Computed values

SiO2 [Ima2], -3.6% biaxial strain in the (001) plane / Tersoff (force field) / strain energy 19.21 meV/atom / mean biaxial stress (tension positive) -4.535 GPa
Ti3Hf2N5 [Immm, No. 71], (010) in-plane biaxial strain of +3%, no out-of-plane cell relaxation / PBEsol / DOS within ~0.2 eV of EF 0.389 states/eV per atom / strain energy 36.68 meV/atom / mean biaxial stress (tension positive) 17.90 GPa
Y2GaInN4 [R3m] / MACE-MPA-0+D3(BJ) (machine-learned potential) / mean atomic volume 12.8 A^3/atom
Ni2MnGe [Fm-3m, No. 225], lattice fixed to that of MnNi2Sb / PBE / magnetization M 1.05 μB per atom
SnSi7C8 [R3m, No. 160], shear strain of +2.25% between the [11-20] and [1-100] directions / GFN1-xTB (tight binding) / calculated direct band gap 2.254 eV
clinoenstatite (MgSiO3), -1.6% biaxial strain parallel to (010) / PBEsol / directionally averaged hole effective mass (harmonic mean) 5.545 m_0 / strain energy 4.108 meV/atom / mean biaxial stress (tension positive) -4.003 GPa
AlGaAsSb [P3m1, No. 156] / rVV10 / calculated bandgap energy 0.00 eV
Al3W [I4/mmm, No. 139] / PBEsol / density 7.373 g cm⁻³ / average distance from each atom to its closest neighbor 2.695 angstrom / unit cell dimension a 3.812 angstrom / unit-cell parameter c 8.209 angstrom / mean W-site bond distance (CN = 12) 2.766 angstrom
Al3GaPSbAs2 [Amm2, No. 38] / PBE / unit cell dimension a 4.099 angstrom / b 8.211 angstrom / unit-cell parameter c 11.58 angstrom / density 3.864 g cm⁻³ / average distance from each atom to its closest neighbor 2.465 angstrom / shortest Al nearest-neighbour distance 2.422 angstrom
cubic BAs [F-43m] / r2SCAN+rVV10 / electron effective mass 0.28 m_0
Ni4Co2FeMn [Pmm2, No. 25] / MACE-MPA-0 (machine-learned potential) / bulk modulus B0 179 GPa
Al2AuInP4 [Pmm2, No. 25], uniaxial ε_[010] = -2.4%, ε⊥ = 0 / PBEsol / calculated bandgap energy 0.00 eV
Mo2WS4Se2 [Cm, No. 8], +1.5% [010] uniaxial strain / GFN1-xTB (tight binding) (remark: doubtful) / electron effective mass 0.90 m_0
TiZr2HfO8 [P-4m2, No. 115], P = 16 GPa / PBE / mean atomic volume 10.3 A^3/atom
MoWN2 [Pmma, No. 51], +2.4% biaxial strain parallel to (010) / PBE / mean biaxial stress (tension positive) 16.63 GPa
AlZnCuRe [P4mm, No. 99], P = 8 GPa / PBEsol / DOS within ~0.2 eV of EF 0.726 states/eV per atom / Fermi-surface average of vF 4.300 10⁵ m/s